{"formula": "TaWNb2Si4Sb4", "sg": "I4mm", "xc": "HSE06", "formation energy from the elements [eV/atom]": -0.4}
{"formula": "Al2SSe2", "sg": "Cc", "xc": "HSE06", "distance from aluminum to the closest atom in its first coordination shell [Å]": 2.181, "maximum first-shell Al–neighbour separation r_max [Å]": 2.438}
{"formula": "CeCo2Si2", "sg": "I4/mmm", "xc": "MS2", "density of states within about 0.2 eV of the Fermi energy [states/eV per atom]": 0.808}
{"formula": "Au6Pt5", "sg": "Immm", "xc": "MACE-MPA-0 (machine-learned potential)", "remark": "doubtful: it relaxed to a cell whose proportions differ from the given one's by over 8%", "Hill shear modulus [GPa]": 28.57, "VRH-averaged elastic modulus E [GPa]": 80.59, "ν (Hill average)": 0.410, "longitudinal sound velocity v_l (polycrystalline) [km/s]": 3.191, "transverse wave speed c_T in a polycrystalline solid [km/s]": 1.245, "elastic-constant Debye temperature T_D [K]": 161.3}